{"compound": "RbOH·H2O", "space_group": "Cmc21", "method": "rev-vdW-DF2", "magnetic moment [μB per atom]": 0.00}
{"compound": "MnInAs", "space_group": "P4/nmm", "method": "DFT (PBE)", "largest atomic moment [μB]": 3.19, "magnetisation [T]": 0.00, "size of the spin polarisation at Fermi level [%]": 0.0, "lead of parallel spins over the best other order [meV per magnetic atom]": -138}
{"compound": "SrAg2", "space_group": "Imma", "method": "DFT (PBE)", "magnetic moment [μB per atom]": 0.00}
{"compound": "LiGe", "space_group": "P42/mmc", "observed": "LiGe (I41/a): density 3.75 g/cm³", "method": "DFT (r2SCAN)", "density [g/cm³]": 4.24, "energy above competing phases [meV/atom]": 64, "cohesive energy [eV/atom]": 2.97, "states at Fermi level [per eV per atom]": 0.29}
{"compound": "Na2AuBi", "space_group": "Cmcm", "method": "DFT (r2SCAN)", "formation energy [eV per atom]": -0.45}
{"compound": "Cs2PdF6", "space_group": "P-3m1", "method": "r2SCAN+rVV10", "magnetic moment [μB per atom]": 0.00}
{"compound": "SrCaMnSb2", "space_group": "Cc", "method": "DFT (r2SCAN)", "theoretical least direct gap [eV]": 0.89}
{"compound": "eta-carbide W6Co6C", "method": "DFT (r2SCAN)", "volume [Å³ per atom]": 12.4}